DFT results

When cubic U<sub>4</sub>Ru<sub>7</sub>Ge<sub>6</sub> (space group #229) is calculated with r2SCAN, the calculated density is 12 g/cm3.
We ran r2SCAN on tetragonal Ba<sub>2</sub>Pt<sub>4</sub>AuSn<sub>3</sub> (space group #115) and found that its calculated density is 11.1 g/cm3.
When trigonal Nb<sub>3</sub>Se<sub>2</sub>S<sub>4</sub> (space group #156) is calculated with r2SCAN+rVV10, the calculated density is 4.90 g/cm3.
When hexagonal Ca<sub>5</sub>La (space group #187) is calculated with r2SCAN, the calculated density is 2.21 g/cm3.
When monoclinic C<sub>4</sub>H<sub>6</sub>FO<sub>6</sub>Tb (space group #12) is calculated with r2SCAN+rVV10, the calculated density is 3.21 g/cm3.
When monoclinic BaLaAlSe<sub>4</sub> (space group #11) is calculated with r2SCAN+rVV10 (remark: elastically unstable), the calculated density is 5.10 g/cm3.
We ran r2SCAN on Ni2Pd9Cu (space group P4/mmm) and found that its calculated density is 11.1 g/cm3.
When orthorhombic KNpF<sub>4</sub> (space group #65) is calculated with r2SCAN, the calculated density is 5.81 g/cm3.
When orthorhombic Mn<sub>3</sub>Co (space group #63) is calculated with r2SCAN, the calculated density is 7.21 g/cm3.
We ran r2SCAN on tetragonal Sr<sub>2</sub>Pt<sub>3</sub>GeSi<sub>4</sub> (space group #115) and found that its calculated density is 8.43 g/cm3.
When trigonal TaVMoO<sub>6</sub> (space group #163) is calculated with r2SCAN+U, the calculated density is 7.06 g/cm3.
We ran r2SCAN on triclinic Ba<sub>5</sub>Sr<sub>2</sub>Ca<sub>2</sub> (space group #2) and found that its calculated density is 3.02 g/cm3.
When monoclinic Ti<sub>6</sub>GaAl<sub>5</sub> (space group #10) is calculated with r2SCAN, the calculated density is 4.25 g/cm3.
We ran r2SCAN on tetragonal LaCoSb<sub>2</sub> (space group #129) and found that its calculated density is 7.39 g/cm3.
When Li5SbS3I2 (space group Pnnm) is calculated with r2SCAN, the calculated density is 3.15 g/cm3.
When monoclinic Ba<sub>8</sub>AuZn<sub>2</sub> (space group #12) is calculated with r2SCAN (remark: elastically unstable), the calculated density is 4.20 g/cm3.
We ran r2SCAN on beta-quartz-type AlPO<sub>4</sub> and found that its calculated density is 2.37 g/cm3. In the lab, AlPO4 (berlinite, P3121) shows a density of 2.62 g/cm³ (298 K).
We ran r2SCAN on rhombohedral Sc<sub>2</sub>FeAl<sub>3</sub> (space group #166) and found that its calculated density is 3.66 g/cm3.
We ran r2SCAN on La3Sn2 (space group P4/mbm) and found that its calculated density is 6.44 g/cm3.
We ran r2SCAN on tetragonal MgIn<sub>5</sub>Ga<sub>2</sub> (space group #139) (remark: elastically unstable) and found that its calculated density is 6.43 g/cm3.
When hexagonal BN (space group #194) is calculated with r2SCAN+rVV10, the calculated density is 2.17 g/cm3. Measurements on it find a density of 2.27 g/cm³ (h-BN).
We ran r2SCAN on hexagonal BaAu<sub>6</sub>Sn<sub>4</sub> (space group #174) (remark: elastically unstable) and found that its calculated density is 11.3 g/cm3.
We ran r2SCAN+rVV10 on tetragonal BaSbTe<sub>2</sub>F (space group #129) and found that its calculated density is 5.85 g/cm3.
When monoclinic BaSrNi (space group #11) is calculated with r2SCAN+rVV10, the calculated density is 3.78 g/cm3.